Computed values

CH₃CH₂I* decomposition to C₂H₅* and I* on the (110) face of molybdenum carrying 2.3 acetylacetonate groups per square nanometer, 1.75 nm² cell, acac: acetylacetonate by harmonic transition-state theory on r2SCAN+rVV10//rev-vdW-DF2 (remark: the same calculation in rev-vdW-DF2 missed its lab check on clean surfaces' barriers; the layer has a lower arrangement that the search missed; any barrier to entering the layer is left out) -> log10 γ (reaction probability per gas-phase collision with the surface, no blocking by the layer, 300 °C) -0.1
the reaction Rh(MeCp)(chd)* → Rh(cyclo[C(CH2)CHCHCHCH])(chd)* + H* on Rh(111) precovered with 7.6 O per nm², 1.57 nm² cell, chd: 1,3-cyclohexadiene by harmonic transition-state theory on RPBE//rev-vdW-DF2 (remark: the layer has a lower arrangement that the search missed; the barrier may be too high, as the path starts above the reactants' lowest state; the layer rearranges into a higher form than its reference, and a lower one may exist; the search may have missed a lower arrangement of the layer; any barrier to entering the layer is left out; may be too fast, as any rise to the separated fragments isn't counted) -> log10 γ (reaction probability per gas-phase collision with the surface, no blocking by the layer, 300 °C) -22.3
the reaction CH3CH2I* → CH2CH2I* + H* on Ru(0001) precovered with 2.9 tmm per nm², 1.02 nm² cell, tmm: trimethylenemethane by harmonic transition-state theory on RPBE//rev-vdW-DF2 (remark: further bonds break past the saddle) -> log10 γ (reaction probability per gas-phase collision with the surface, no blocking by the layer, 300 °C) -25.3
reaction IrCp(CO)2* → Ir(cyclo[CCHCHCHCH])(CO)2* + H* on Ir(111) precovered with 5.6 CO per nm², lateral cell area: 1.61 nm² by harmonic transition-state theory on r2SCAN+rVV10//rev-vdW-DF2 (remark: the same calculation in rev-vdW-DF2 missed its lab check on clean surfaces' barriers; may be too fast, as any rise to the separated fragments isn't counted) -> log10 γ (reaction probability per gas-phase collision with the surface, no blocking by the layer, 300 °C) 0.0